{"formula": "Al3 Ni2", "sg": "P-3m1", "case": "Ni excess of 0.2 at.%", "xc": "RPBE + transition-state theory with r2SCAN vibrations", "remark": "the same calculation in r2SCAN missed its lab check on diffusion in compounds; leaves out a mechanism that could be faster; a lower path may exist", "Arrhenius activation energy of the basal-plane mass-transport diffusion coefficient of complete formula units (not a tracer coefficient) at 300 °C [eV]": 2.86, "lg(D⊥c/(cm²/s)) for net, non-tracer transport of complete formula units, T = 100 °C": -40.9, "lg(D⊥c/(cm²/s)) for net, non-tracer transport of complete formula units, T = 300 °C": -27.4, "lg(D⊥c/(cm²/s)) for net, non-tracer transport of complete formula units, T = 400 °C": -23.6}
{"formula": "free-standing wurtzite (P6_3mc) ZnO(10-10) slab with 6 cation layers", "case": "2×1 in-plane supercell, unpassivated", "xc": "PBEsol on r2SCAN+rVV10 geometries", "remark": "not checked against measurements", "specific surface energy (mean of both faces) [J m-2]": 1.00, "relative energy (bulk P63mc wurtzite taken as zero) [meV per cation]": 174.7, "magnitude of the vacuum-level step across the film [eV]": 0.01}
{"formula": "HCl attack on a Ge(OH)F2-OGe(OH)3 cluster representing GeO2 with Ge–O bond rupture in aqueous medium", "case": "3 additional explicit water molecules, 1 M preassociated etchant, associative pathway", "xc": "ωB97M-V/C-PCM//B3LYP-D4", "remark": "this method missed its lab check", "maximum Gibbs energy rise from the reactants or any minimum to a later transition state at 25 °C [kJ mol⁻¹]": 22.7, "log10 k (Eyring, per bond, k in s⁻¹, 25 °C, 1 M preassociated etchant)": 8.8}
{"formula": "process Co(O)H(g) + e⁻ → CoO(g) + H⁺(g) + 2e⁻", "xc": "B2GP-PLYP-D3(BJ)//ωB97X-D3(BJ)", "remark": "not checked against measurements; spin-contaminated", "thermochemical onset at 0 K [eV]": 16.69}